First-principles data

With r²SCAN+D3(BJ), we obtain for Cu substituting for Ag (5-fold site) in BaAg3Sn (I4mm) (1 in 15) a N(E) within ~0.4 eV of E_F of 0.405 states/eV per atom. With HSE, we obtain for a (100)-oriented tetragonal MnPdP surface (P4/nmm) (9.1-Å-thick slab) (remark: doubtful: it includes the strain energy of another functional's geometry) an E_surf of 0.32 J m⁻².